Simulation summary

Ca2MgV2O8 (R-3m); r2SCAN (remark: doubtful: the cell and its end members may not have kept one structure); alloy formation enthalpy from the R3̄m parent compounds Ca₃V₂O₈ and Mg₃V₂O₈: 60.58 meV per atom